α-Al2O3: calculated and measured properties

C11. Measurements give 497 GPa (sapphire, single crystal), 496.8 GPa (sapphire, single crystal, 298 K, resonance) and 496 GPa (α, single crystal). Calculations give 500 GPa with HSE06, 448.2 GPa with GGA-PBE, 467 GPa with vdW-DF-cx, 500 GPa with PBE0, 438.7 GPa with SevenNet-l3i5 (machine-learned potential), 468 GPa with vdW-DF3-opt2, 508 GPa with r²SCAN+D3, 488.3 GPa with rigid-ion Morse (force field), 510 GPa with LAK, 494 GPa with LDA, 513 GPa with r²SCANh, 519 GPa with HSE06+D3, 500 GPa with r²SCAN and 531 GPa with r²SCAN0.

Lattice constant a. In the lab it is 4.758 Å (sapphire, 298 K), 4.76 Å (α), 4.75 Å (corundum, 298 K) and 4.759 Å (α (corundum)). Calculations give 4.752 Å with r²SCAN+rVV10, 4.792 Å with rev-vdW-DF2, 4.797 Å with optB88-vdW, 4.754 Å with HSE06, 4.729 Å with LDA, 4.726 Å with r²SCAN0, 4.783 Å with revTPSS, 4.809 Å with GGA-PBE, 4.753 Å with PBE0, 4.775 Å with GGA-PBEsol, 4.756 Å with r²SCAN, 4.813 Å with BEEF-vdW, 4.729 Å with HSEsol and 4.749 Å with SCAN.

Cohesive energy. Experiment gives 6.342 eV per atom (hexagonal, 0 K) and 3052 kJ/mol, or 6.326 eV per atom (α, 0 K, from formation enthalpies). Calculations give 6.45 eV/atom with r²SCAN, 6.17 eV/atom with the RPA on formation and cohesion (on r²SCAN's orbitals), 6.05 eV/atom with the RPA on formation and cohesion (on PBEsol's orbitals), 6.58 eV/atom with r²SCAN+rVV10, 6.469 eV/atom with AFQMC on cohesion (with the RPA's size correction), 6.23 eV/atom with GGA-PBE and 6.46 eV/atom with diffusion Monte Carlo on cohesion (with LDA's fixed nodes).

Static dielectric constant. Experiment gives 10 (α, ceramic), 9.7 (96% alumina ceramic) and 9.8 (α, corundum). Calculations give 10.6 with B3LYP, 9.9 with r²SCAN, 10 with HSE06, 10.19 with GGA-PBEsol, 10.3 with revPBE+D3, 9.81 with r²SCAN+rVV10, 9.717 with LDA, 10.79 with GGA-PBE, 11.3 with revPBE, 9.79 with r²SCAN+D4, 9.75 with r²SCAN+D3, 9.76 with r²SCANh, 11.5 with BLYP and 10 with PBE0.

Band gap. Measurements give 8.7 eV (hR10, ceramic, >99% purity), 9.0 eV (sapphire, 300 K), 8.8 eV (α, direct) and 8.75 eV (α, corundum). Calculations give 5.85 eV with GGA-PBE, 6.13 eV with optB88-vdW, 7.14 eV with r²SCAN, 9.64 eV with GW (G0W0 from r²SCAN), 6.45 eV with TPSS, 10.00 eV with GW (G0W0 from HSE06), 6.03 eV with PBEsol+D3, 8.84 eV with GW (G0W0 from PBEsol), 8.90 eV with PBE0, 8.84 eV with GW (G0W0 from PBE), 7.13 eV with r²SCAN with spin-orbit coupling, on the r²SCAN structure, 8.13 eV with HSE06, 6.37 eV with LDA and 5.99 eV with GGA-PBEsol.

Formation energy. Measurements give -1675.7 kJ/mol, or -3.4735 eV/atom (formation enthalpy, α). Calculations give -3.492 eV/atom with LDA, -3.261 eV/atom with vdW-DF3-opt2, -3.308 eV/atom with r²SCAN, -3.223 eV/atom with rev-vdW-DF2, -3.343 eV/atom with r²SCANh, -3.369 eV/atom with r²SCAN+rVV10, -3.153 eV/atom with HSE06, -3.097 eV/atom with PBE+rVV10L, -3.265 eV/atom with HSEsol, -3.158 eV/atom with MS2, -3.171 eV/atom with PBE0, -3.362 eV/atom with r²SCAN+D4, -3.106 eV/atom with GGA-PBEsol and -3.238 eV/atom with HSE06+D3.